Formula  Symmetry  Case  Method  Result
tetragonal intermetallic PtAuCuIn  I4̄m2, No. 119  Fe incorporated on the Pt sublattice, 1 out of 8  HSE06  mean density of states in a window of roughly ±0.4 eV centred on EF 0.275 states/eV per atom; electron spin polarization in an energy window around EF -6.30 %; largest single-site spin moment (m_max) 3.057 μB
tetragonal lanthanum yttrium sulfide (La₆YS₈)  I4/mmm, No. 139  neutral native Y interstitial, 30 atoms per supercell  r2SCAN+SOC  mean density of states in a window of roughly ±0.4 eV centred on EF 0.492 states/eV per atom
TaW3Mo2N6  P3m1  Cr substituting for Mo (site 1 of 2), 25% Cr  PBEsol  mean density of states in a window of roughly ±0.4 eV centred on EF 0.637 states/eV per atom; electron spin polarization in an energy window around EF 3.63 %; M_tot per cell 1.936 μB
monoclinic intermetallic Y₈Zn₂In  C2/m, No. 12  -  r2SCAN+rVV10  mean density of states in a window of roughly ±0.4 eV centred on EF 0.845 states/eV per atom
monoclinic Gd₂Ge₂O₇ (gadolinium digermanate)  C2/m, No. 12  (110) slab, slab thickness = 5.5 Å  SevenNet-0 (machine-learned potential)  γ_surf 0.94 J/m²
tetragonal palladium nickel germanide (PdNiGe)  P4/nmm, No. 129  Au incorporated on the Ge sublattice, 1 out of 8  r2SCAN  mean density of states in a window of roughly ±0.4 eV centred on EF 0.368 states/eV per atom
triclinic BaCuP₂O₇  P1̄, No. 2  neutral missing O atom (site 4 of 7), 44 atoms per supercell  PBEsol  M_tot per cell 4 μB; largest single-site spin moment (m_max) 0.663 μB
SrAu2AgGe  Imm2  -  r2SCAN+D3(BJ)-ATM  ΔEf -0.46 eV atom⁻¹